cubic InP(110) covered by β-PbF2(110) was studied in r2SCAN+rVV10 with HSE06 band edges, where its hole barrier from the film into the substrate equals -2.47 eV and its electron barrier from the substrate into the film equals 1.58 eV.
Within r2SCAN+rVV10 with HSE06 band edges, the HfSSe/WSTe vdW heterojunction (remark: unreliable, as it has next to no gap) is found to have an electron barrier from the bottom layer into the top layer of -1.49 eV.
Within DFT (r2SCAN), InZrTe (P4/nmm) is found to have a cell volume per atom of 24.3 Å³/atom.
Be on amorphous HfSiO4 was studied in DFT (r2SCAN) (remark: a learned potential made the glass), where its work function of the separated electrode equals 4.25 eV and its unrelaxed work of adhesion equals 1.97 J/m².
Within r2SCAN+rVV10, Cmcm BaPd(010) on Pm-3n Nb3Sn(110) is found to have a work of separation (WoS) of 1.80 J/m², a minimum distance across the interface d_min of 2.69 Å and a work function difference (film minus the substrate) of -1.61 eV.
cubic BAs(110) covered by cubic NaCl(110) was studied in r2SCAN+rVV10 with HSE06 band edges, where its hole barrier from the film into the substrate equals -3.63 eV and its electron barrier from the substrate into the film equals 1.30 eV.
a GeSn (Sn content 9.375%)/Ge heterostructure, strained to Ge (001) was studied in HSE06 with spin–orbit coupling, where its electron barrier from the first layer into the second layer equals 0.0599 eV, its hole barrier from the first layer into the second layer equals 0.197 eV, its calculated band gap Eg of the first layer equals 0.459 eV and its calculated band gap Eg of the second layer equals 0.716 eV.
Within HSE06 with spin–orbit coupling, ZnSe/In0.0625Al0.9375P on GaAs0.34P0.66(110) (remark: this method failed a lab check: barrier for electrons) is found to have an electron barrier from the first layer into the second layer of -0.238 eV.
tetragonal Nb5Se4(100) deposited on zinc-blende BeTe(110) was studied in r2SCAN+rVV10 with HSE06 band edges (remark: this method failed a lab check: a barrier's change between two metals on one substrate), where its Schottky barrier height for electrons equals 1.16 eV and its Schottky barrier height for holes equals 1.23 eV.
Within r2SCAN+rVV10, the cubic KMgF3(100)/orthorhombic SrHfO3(010) interface is found to have a work of separation (WoS) of 2.12 J/m², a minimum distance across the interface d_min of 1.95 Å and an interface dipole barrier of 0.567 eV.
an InAlAs (In content 50%)/In0.5625Al0.1875Ga0.25P heterostructure, strained to InP (001) was studied in HSE06 with spin–orbit coupling, where its electron barrier from the first layer into the second layer equals 0.0973 eV, its hole barrier from the first layer into the second layer equals 0.105 eV, its calculated band gap Eg of the first layer equals 1.43 eV and its calculated band gap Eg of the second layer equals 1.63 eV.
The (111) surface of MgZr3N (Pm-3m) was studied in DFT (r2SCAN), where its surface formation energy equals 1.90 J/m².
Within r2SCAN+rVV10, P-6m2 WN(0001) on Fm-3m K2Te(111) is found to have a minimum distance across the interface d_min of 2.77 Å and an interface dipole barrier of 3.49 eV.
Within r2SCAN+rVV10, the cubic Fe4N(110)/orthorhombic YAlO3(001) interface is found to have a minimum distance across the interface d_min of 1.89 Å and an interface dipole barrier of -0.464 eV.
tetragonal MoO2(100) deposited on tetragonal CuAlS2(103) was studied in r2SCAN+rVV10 with HSE06 band edges (remark: this method failed a lab check: a barrier's change between two metals on one substrate), where its Schottky barrier height for electrons equals 2.38 eV and its Schottky barrier height for holes equals 0.756 eV.
Within HSE06 with spin–orbit coupling, a SiGe (Ge content 87.5%)/Si heterostructure, strained to Si (001) is found to have an electron barrier from the first layer into the second layer of -0.329 eV, a hole barrier from the first layer into the second layer of 0.918 eV, a calculated band gap Eg of the first layer of 0.534 eV and a calculated band gap Eg of the second layer of 1.12 eV.